DFT results

Q: What does DFT (PBEsol) give for HfW2AlN4 (space group P3m1)?
A: The minimum optical phonon frequency ω_min at the Γ point (imaginary modes negative) is 30.01 cm^-1.

Task: estimate the r2SCAN meta-GGA result for CdSn2As2 (space group R-3m) ([11-20]–[1-100] shear strain: +1.5%).
Answer: minimum optical phonon frequency ω_min at the Γ point (imaginary modes negative) 60.09 cm^-1

Q: What does MACE-MPA-0 (machine-learned potential) give for MgYGaGe2 (space group P3m1)?
A: The minimum optical phonon frequency ω_min at the Γ point (imaginary modes negative) is 80.97 cm^-1.

Task: estimate the r2SCAN meta-GGA result for ZrMoC2 (space group R3m).
Answer: minimum optical phonon frequency ω_min at the Γ point (imaginary modes negative) 62.08 cm^-1

Q: What does DFT (PBEsol) give for ordered AlP0.5Sb0.5 (space group R3m) (uniaxial [0001] strain of +2.25%, laterally clamped)?
A: The minimum optical phonon frequency ω_min at the Γ point (imaginary modes negative) is 44.02 cm^-1.

Task: estimate the r2SCAN meta-GGA result for SrCaPt2Ga (space group Imm2).
Answer: minimum optical phonon frequency ω_min at the Γ point (imaginary modes negative) 83.25 cm^-1

Q: What does r2SCAN+D4 give for Ca3BSbO3 (space group P63/mmc)?
A: The minimum optical phonon frequency ω_min at the Γ point (imaginary modes negative) is 75.41 cm^-1, the average ε∞ is 4.986, the long-wavelength index of refraction (isotropic average) is 2.233 and the birefringence (ne − no) is -0.110.

Q: What does AM05 give for Zr2VMo (space group Fm-3m) (remark: not the ground state)?
A: The minimum optical phonon frequency ω_min at the Γ point (imaginary modes negative) is 121.6 cm^-1.

Task: estimate the DFT-LDA result for MgGaBi (space group F-43m).
Answer: minimum optical phonon frequency ω_min at the Γ point (imaginary modes negative) 64.64 cm^-1

Q: What does DFT (PBEsol) give for Co4HfNbSi4 (space group Cmmm)?
A: The minimum optical phonon frequency ω_min at the Γ point (imaginary modes negative) is 115.4 cm^-1, the total EPC strength λ is 0.209 and the electron mean free path at 300 K is 9.557 nm.

Task: estimate the GFN1-xTB (tight binding) result for GeBi2Te4 (space group R-3m) (uniaxially strained by +0.75% along [1-100]).
Answer: minimum optical phonon frequency ω_min at the Γ point (imaginary modes negative) -151.0 cm^-1

Task: estimate the DFT (PBEsol) result for ZrMoIr6 (space group P4/mmm).
Answer: minimum optical phonon frequency ω_min at the Γ point (imaginary modes negative) 116.6 cm^-1, 300 K lattice-scattering resistivity in the basal plane 9.508 μΩ·cm, ρph(300 K) along c 9.348 μΩ·cm, total EPC strength λ 0.238 and electron mean free path at 300 K 15.62 nm

Task: estimate the SevenNet-0+D3(BJ) (machine-learned potential) result for Ca2GaSbO6 (space group C2/m).
Answer: minimum optical phonon frequency ω_min at the Γ point (imaginary modes negative) 91.00 cm^-1

Task: estimate the DFT (PBEsol) result for Na3CdF6 (space group R3).
Answer: minimum optical phonon frequency ω_min at the Γ point (imaginary modes negative) 118.7 cm^-1

Task: estimate the DFT (PBEsol) result for ordered Ba0.5Ca0.5AgAs (space group P-3m1).
Answer: minimum optical phonon frequency ω_min at the Γ point (imaginary modes negative) 28.97 cm^-1

Task: estimate the PET-OMAD-S (machine-learned potential) result for SrGeNb2O8 (space group C2/m).
Answer: minimum optical phonon frequency ω_min at the Γ point (imaginary modes negative) 64.15 cm^-1